| formula | space group | case | functional | remark | result |
|---|---|---|---|---|---|
| hydroxylated monoclinic HfO2(-111) with terminal and bridging OH densities of 2.3 and 2.3 nm⁻² respectively | - | band of the antisymmetric Hf-O stretch of O bonded to two Hf (mixed with the antisymmetric Hf-O stretch of O bonded to three Hf; one mode per cell) at the reacting site after the step O-H* + O-Hf(OH)3* → (O)2Hf(OH)2* + H2O (earlier: HfCl4 binds at O-H and loses Cl as HCl, then H2O replaces the grafted group's Cl with OH, releasing HCl (three times)), A_cell = 1.3 nm² | r2SCAN+rVV10 | such values missed their lab check in r2SCAN+rVV10; the product may have lower forms; less sure, as it couples to atoms that were held | harmonic wavenumber 723 cm-1; harmonic wavenumber with D in place of H 724 cm-1 |
| adsorbate-free W(110) | - | band of the rock of CH2 bonded to C and S (mixed with the rock of CH3 bonded to C; one mode per cell) at the reacting site after the step EtSH → SEt* + H* (EtSH dissociates at a bond to H), A_cell = 1.1 nm² | r2SCAN+rVV10 | such values missed their lab check in r2SCAN+rVV10; the product may have lower forms | harmonic wavenumber 763 cm-1; harmonic wavenumber with D in place of H 566 cm-1 |
| hydroxylated α-cristobalite SiO2(101) (single silanols, 4.9 OH/nm²) | - | band of the bend of OH bonded to Si (the lower in wavenumber of 2 such; 2 modes per cell) at the reacting site before the step Ta-O-H* + HfCl4 → Ta-O-HfCl3* + HCl (earlier: TaCl5 binds at O-H and loses Cl as HCl, then H2O replaces the grafted group's Cl with OH, releasing HCl (four times)), A_cell = 1.6 nm² | r2SCAN+rVV10 | such values missed their lab check in r2SCAN+rVV10 | harmonic wavenumber (intensity-weighted mean) 1001 cm-1 |
| 2H-tungsten(IV) selenide | P6_3/mmc | phosphorus dopant on a selenium site neighboring a nitrogen dopant on a selenium site, 2H polytype, at the measured lattice, charge 0, C1 symmetry, local vibrational mode: the 3rd highest of 7 | r2SCAN | - | harmonic wavenumber 567 cm-1; harmonic wavenumber (¹⁵N in place of ¹⁴N at the defect's N) 549 cm-1 |
| Si(100)-(2×1), with one H on each dimer atom | - | band of the bend of CH bonded to two C and Si (mixed with the bend of CH bonded to two C; C-C stretch of CH bonded to two C; the highest in wavenumber of 3 such; one mode per cell) at the reacting site after the step Si-H* + CoCp2 → Si-C5H5* + CoH(C5H5), 1.2 nm² cell | PBEsol | the product may have lower forms | harmonic wavenumber 1191 cm-1 |
| bare InAs(110) | - | band of the antisymmetric Si-C stretch of CH3 bonded to Si (mixed with the rock of CH3 bonded to Si; one mode per cell) at the reacting site after the step SiMe3(NMe2) → SiMe3* + NMe2*, A_cell = 1.6 nm² | r2SCAN+rVV10 | the product may have lower forms | harmonic wavenumber 690 cm-1; harmonic wavenumber with D in place of H 545 cm-1 |
| OH-terminated amorphous InGaZnO4 (6.9 OH nm⁻²) | - | band of the bend of OH bonded to Ga (mixed with the rock of CH3 bonded to Si; one mode per cell) at the reacting site after the step O-H* + SiMe3(NMe2) → O-SiMe3* + HNMe2, A_cell = 1.2 nm² | rev-vdW-DF2 | such values missed their lab check in r2SCAN+rVV10; one small patch, and a learned potential made the glass; the product may have lower forms | harmonic wavenumber 831 cm-1 |
| OH/H-terminated Ge(100)-(2×1) (one of each per dimer, all OH on the same side of the dimer row) | - | band of the Ge-O stretch of OH bonded to Ge (3 modes per cell) at the reacting site after the step O-H* + SiMe3(NMe2) → O-SiMe3* + HNMe2, A_cell = 1.3 nm² | r2SCAN+rVV10 | the product may have lower forms | harmonic wavenumber (intensity-weighted mean) 654 cm-1; harmonic wavenumber with D in place of H 642 cm-1 |
| wurtzite zinc(II) oxide | P6_3mc | sodium dopant on a zinc site neighboring a nitrogen dopant on an oxygen site, charge +4, C1 symmetry, local vibrational mode: the 2nd highest of 5 found about its light atoms, mainly a stretch of O-N | r2SCAN | its lab check passed, but had no case like this; further local modes may be missing | harmonic wavenumber 1250 cm-1; harmonic wavenumber (¹⁵N in place of ¹⁴N at the defect's N) 1224 cm-1; harmonic wavenumber (¹⁸O in place of ¹⁶O at an O 1.27 Å from the defect's N) 1226 cm-1 |
| bare Cu(100) | - | band of the rock of CH3 bonded to Si (the higher in wavenumber of 2 such; 3 modes per cell) at the reacting site after the step SiMe3(NMe2) → SiMe3* + NMe2*, 1.0 nm² cell | PBEsol | such values missed their lab check in r2SCAN+rVV10; the product may have lower forms | harmonic wavenumber (intensity-weighted mean) 788 cm-1 |
| β-Si3N4(0001) with 6.0 NH2 and 6.0 NH per nm² | - | band of the rock of NH2 bonded to Si (3 modes per cell) at the reacting site before the step N-H* + Si(nPr)(OMe)3 → N-Si(nPr)(OMe)2* + MeOH, 1.5 nm² cell | PBEsol | such values missed their lab check in r2SCAN+rVV10 | harmonic wavenumber (intensity-weighted mean) 869 cm-1 |
| bare MgO(100) | - | band of the umbrella of CH3 bonded to Mg and Si (one mode per cell) at the reacting site after the step SiMe3(NMe2) → SiMe3* + NMe2*, 1.4 nm² cell | rev-vdW-DF2 | such values missed their lab check in r2SCAN+rVV10; the product may have lower forms | harmonic wavenumber 1214 cm-1 |
| cubic Y2O3 | Ia-3 | Hf on Y's site next to interstitial O, charge -2, C1 symmetry, local vibrational mode: the highest of 3, mainly a stretch of Hf-O | PBEsol at r2SCAN's lattice | its lab check passed, but had no case like this | harmonic wavenumber 659 cm-1 |
| wurtzite gallium(III) nitride | P6_3mc | missing gallium atom neighboring a silicon dopant on a gallium site, charge -1, C1 symmetry, local vibrational mode: the 4th highest of 6 found about its light atoms, in a phonon gap | r2SCAN | its lab check passed, but had no case like this; the defect has a further local mode, which wasn't calculated | harmonic wavenumber 454 cm-1; harmonic wavenumber (³⁰Si in place of ²⁸Si at the defect's Si) 451 cm-1; harmonic wavenumber (¹⁵N in place of ¹⁴N at an N 1.69 Å from the defect's Si) 449 cm-1 |
| beta-gallia | C2/m | interstitial oxygen neighboring a germanium dopant on a gallium site, charge +1, at a 6-fold site of Ga and a 3-fold site of O, C1 symmetry, local vibrational mode: the only one, mainly a stretch of O-O | RPBE at r2SCAN's lattice | its lab check passed, but had no case like this | harmonic wavenumber 1007 cm-1 |
| adsorbate-free Mo(110) | - | loss peak (mostly the antisymmetric stretch of H bonded to Mo and Si; the lower in wavenumber of 2 such) in the infrared difference spectrum (after less before, reacting groups only, field normal to the surface, 20 cm-1 line width) of the step SiH2Cl* → SiH2* + Cl* (earlier: SiH2Cl2 dissociates at its bond to Cl), A_cell = 1.1 nm² | r2SCAN+rVV10 | such values missed their lab check in r2SCAN+rVV10; the product may have lower forms | harmonic wavenumber 1020 cm-1 |
| 3C-SiC | F-43m | C on Si's site next to interstitial H, 3C polytype, charge 0, C3v symmetry, local vibrational mode: the 3rd highest of 5, mostly of atoms other than the defect's H and C, degenerate, in a phonon gap | PBEsol at r2SCAN's lattice | its lab check passed, but had no case like this | harmonic wavenumber 711 cm-1 |
| adsorbate-free Ir(111) | - | gain peak (mostly the symmetric C-H stretch of CH3 bonded to C) in the infrared difference spectrum (after less before, reacting groups only, field normal to the surface, 20 cm-1 line width) of the step ZnEt* → Zn* + Et* (earlier: ZnEt2 dissociates at its bond to Et), A_cell = 1.0 nm² | r2SCAN+rVV10 | such values missed their lab check in r2SCAN+rVV10; noisy force constants; the product may have lower forms | harmonic wavenumber 2951 cm-1 |
| wurtzite aluminium nitride | - | interstitial nitrogen neighboring a scandium dopant on an aluminum site, charge +1, Cs symmetry, local vibrational mode: the only one, mainly a stretch of N-N | r2SCAN | - | harmonic wavenumber 1590 cm-1; harmonic wavenumber (¹⁵N in place of ¹⁴N at the defect's N) 1561 cm-1; harmonic wavenumber (¹⁵N in place of ¹⁴N at an N 1.26 Å from the defect's N) 1566 cm-1 |
| adsorbate-free Rh(111) | - | loss peak (mostly the C-H stretch of CH3 bonded to N; the lower in wavenumber of 2 such) in the infrared difference spectrum (after less before, reacting groups only, field normal to the surface, 20 cm-1 line width) of the step NMe2* + H* → HNMe2 (earlier: HNMe2 dissociates at a bond to H), A_cell = 1.0 nm² | r2SCAN+rVV10 | such values missed their lab check in r2SCAN+rVV10; the product may have lower forms | harmonic wavenumber 2831 cm-1 |
| hydroxyl-covered α-Al2O3(1-102) with terminal OH at 4.1/nm² and bridge-bonded OH at 4.1/nm² | - | band of the rock of CH3 bonded to Si (mixed with the antisymmetric Si-C stretch of CH3 bonded to Si; the 3rd highest in wavenumber of 3 such; 2 modes per cell) at the reacting site after the step O-H* + SiMe3(NMe2) → O-SiMe3* + HNMe2, A_cell = 1.2 nm² | rev-vdW-DF2 | such values missed their lab check in r2SCAN+rVV10; the product may have lower forms | harmonic wavenumber (intensity-weighted mean) 659 cm-1 |
| zinc-blende aluminium arsenide | F-43m | hydrogen interstitial neighboring a missing aluminum atom, charge 0, C3v symmetry, local vibrational mode: the 2nd highest of 2, a bend or wag of H across its bond to As, 2-fold degenerate | HSE06 at r2SCAN's lattice | the ground state's spin is unsure | harmonic wavenumber (64-site cell, one k-point) 550 cm-1 |
| CaF2 | Fm-3m | O on F's site next to interstitial F, charge 0, C3v symmetry, local vibrational mode: the only one found about its light atoms, mainly a stretch of F-O | RPBE at r2SCAN's lattice | the ground state's spin is unsure; the defect has a further local mode, which wasn't calculated | harmonic wavenumber 849 cm-1 |
| wurtzite beryllia | - | hydrogen interstitial neighboring a missing oxygen atom, charge -3, C1 symmetry, local vibrational mode: the 2nd highest of 3, mainly a stretch of Be-H | r2SCAN | less sure, as it changed much in a smaller cell | harmonic wavenumber 1724 cm-1; harmonic wavenumber (D in place of the defect's H) 1253 cm-1 |